In5AlSb4As2 (P3m1) was studied in rVV10 (remark: doubtful: it includes the strain energy of another functional's geometry), where its ΔEf equals -0.08 eV per atom.